MgScZr$_{2}$ in Pmm2 / OFR2 / mean atomic volume: 22.8 Å3/atom
Ba2AlTaO6 in Fm-3m / r²SCAN / mean atomic volume: 12.7 Å3/atom